crystal, symmetry, system, theory, remark, result
amorphous Ga-Zn oxide (Ga:Zn = 5:1), -, "O atom (bonded to 2 Ga and 1 Zn; to 3 Ga and 1 Zn without the defect; 2.90 Å from the defect) at an O vacancy (charge 0; the missing O was bonded to 3 Ga; nearest metals Ga at 1.4 Å, Ga at 1.5 Å, Ga at 2.1 Å, Ga at 3.2 Å and Ga at 3.3 Å)", HSE06 on r2SCAN geometries, such values missed their lab check; a learned potential made the glass, ¹⁷O C_Q 3.56 MHz
wurtzite GaN, P63mc, "Si on Ga's site, charge +1, no free-carrier scattering, averaged over directions", r2SCAN + T-matrix and Boltzmann transport, this method missed its lab check on dopants that give free carriers; the defect's scattering is probably a little low, critical defect density nc for a 10% loss of lattice thermal conductivity (LTC) at room temperature 1.4e+19 cm⁻³; critical defect density nc for a 50% loss of lattice thermal conductivity (LTC) at room temperature 3.1e+20 cm⁻³
solution-phase reaction Si(OH)(CH3)2(OSiH3) + H2O → Si(OH)2(CH3)2 + SiH3(OH) (solvent: water), -, "1 M in pure H2O, no dissociation, no explicit solvent waters", ωB97M-V/C-PCM//B3LYP-D4, checked against only a few measurements, G(products) − G(reactants) at 25 °C 7.4 kJ/mol
non-crystalline In–Ga–Zn oxide with [In]:[Ga]:[Zn] = 1:1:4, -, "O atom (bonded to 2 In and 1 Ga; 3.95 Å from the defect) at interstitial H (charge -1; as a hydroxyl; nearest metals Zn at 2.3 Å, In at 2.6 Å, Ga at 2.7 Å, In at 2.8 Å and Ga at 2.8 Å)", DFT (r2SCAN), "not checked against measurements; a learned potential made the glass; it may ionize in a larger cell; metals trap two of the electrons, and in HSE06 such forms are almost never as stable as charge +1; without the cell's charged background, about 0.2 eV higher per unit of positive charge; with the core hole its sign may differ", "initial-state contribution to the O 1s binding energy shift from the average over O atoms in the defect-free film -0.34 eV; O 1s binding energy shift without final-state effects, relative to the same atom in the absence of the defect -0.01 eV"